First-principles data

Task: estimate the r²SCAN+U+rVV10 result for (VO)2(SO4)2·H2O [P-1, No. 2].
Answer: average volume per atom 12 A^3/atom